crystal; space group; case; functional; remark; surface energy [J/m²]; experimental value
monoclinic ordered PbSe0.75Te0.25; C2/m; (100) facet, 21.4-Å-thick slab; revPBE; doubtful: it includes the strain energy of another functional's geometry; 0.3; -
trigonal magnesium germanium nitride; P3m1; (11-20) facet, 12.8-Å-thick slab; MACE-MPA-0 (machine-learned potential); -; 1.2; -
trigonal TiWC; P3m1; (11-20) facet, 4.5-Å-thick slab; LDA; doubtful: it includes the strain energy of another functional's geometry; 3.7; -
rhombohedral MgAg; R-3m; (10-10) facet, 6.0-Å-thick slab; LDA; -; 1.0; -
cubic Hf2RuNi; Fm-3m; (110) facet, 6.8-Å-thick slab; rVV10; doubtful: it includes the strain energy of another functional's geometry; 2.0; -
tetragonal LuRu2Si2; I4/mmm; (100) facet, 8.3-Å-thick slab; PBEsol; doubtful: it includes the strain energy of another functional's geometry; 2.5; -
K2PtH4; I4/mmm; (100) surface, 5.7 Å film; PBEsol; -; 0.2; -
orthorhombic ScGaAlN3; Imm2; (010) facet, 6.6-Å-thick slab; LDA; doubtful: it includes the strain energy of another functional's geometry; 1.4; -
orthorhombic nickel monosilicide; Pmmn; (100) facet, 8.9-Å-thick slab; vdW-DF-C09; doubtful: it includes the strain energy of another functional's geometry; 2.1; -
tetragonal WGeSi; I4mm; (100) facet, 4.9-Å-thick slab; optB88-vdW; doubtful: it includes the strain energy of another functional's geometry; 2.1; -
beta-sodium thiophosphate; -; (001) facet, 6.9-Å-thick slab; PBE+D3; doubtful: it includes the strain energy of another functional's geometry; 0.5; -
chalcopyrite lithium indium telluride; -; (110) facet, 6.9-Å-thick slab; PET-OMAD-S (machine-learned potential); -; 0.3; -
tetragonal dizirconium silicide; I4/mcm; (101) facet, 10.3-Å-thick slab; PBEsol; -; 2.2; -
HfWO4; P21; (100) surface, 9.9 Å film; PET-MAD-S 1.6+D3(BJ) (machine-learned potential); -; 1.6; -
orthorhombic HInO2; Pmn21; (100) facet, 8.3-Å-thick slab; PW91; doubtful: it includes the strain energy of another functional's geometry; 1.3; -
orthorhombic Ta2NbCN2; Amm2; (010) facet, 4.6-Å-thick slab; PBE; -; 3.2; -
trigonal HfZrVN3; P3m1; (11-20) facet, 4.7-Å-thick slab; r2SCAN; doubtful: it includes the strain energy of another functional's geometry; 2.7; -
rhombohedral B2NP; R3m; (11-20) facet, 8.7-Å-thick slab; PBEsol; -; 0.6; -
trigonal ZrV2N3; P-3m1; (10-10) facet, 7.8-Å-thick slab; PBE; doubtful: it includes the strain energy of another functional's geometry; 1.8; -
orthorhombic ZrNbZn2; Amm2; (010) facet, 4.7-Å-thick slab; PBE; -; 1.5; -
monoclinic TiTaGeSi3; C2; (100) facet, 4.2-Å-thick slab; MACE-MPA-0 (machine-learned potential); -; 1.5; -
NiAu; R-3m; (10-10) surface, 4.1 Å film; PBE; -; 1.1; -
orthorhombic tantala; Pmmn; (010) facet, 19.7-Å-thick slab; PW91; doubtful: it includes the strain energy of another functional's geometry; 0.7; -
trigonal ordered Mg0.5Zn0.5O; P3m1; (11-20) facet, 8.2-Å-thick slab; rigid-ion Morse (force field); -; 1.3; -
trigonal TiSiC2; P3m1; (11-20) facet, 8.1-Å-thick slab; PET-MAD-S 1.6 (machine-learned potential); -; 2.2; -
trigonal ordered In0.5Al0.5N; P3m1; (11-20) facet, 8.3-Å-thick slab; revPBE+D3(BJ); doubtful: it includes the strain energy of another functional's geometry; 1.8; -
orthorhombic ZrNb3; Cmmm; (010) facet, 12.0-Å-thick slab; ADP (force field); -; 1.3; -
titanium dioxide(B); C2/m; (100) facet, 5.9-Å-thick slab; PET-OMat-S (machine-learned potential); -; 0.4; TiO2 (rutile, P42/mnm): mean surface energy = 2.2 J/m² (anhydrous surface)
M'-YTaO4; P2/c; (010) surface, 16.3 Å film; vdW-DF2; doubtful: it includes the strain energy of another functional's geometry; 0.7; -
orthorhombic FeCoNi; Imm2; (010) facet, 3.5-Å-thick slab; EAM (force field); -; 1.9; -
orthorhombic BAl2As2Sb; Imm2; (100) facet, 5.8-Å-thick slab; MACE-MPA-0 (machine-learned potential); -; 0.5; -
tetragonal lithium thiophosphate; I-42m; (100) facet, 8.3-Å-thick slab; PW91; doubtful: it includes the strain energy of another functional's geometry; 0.5; -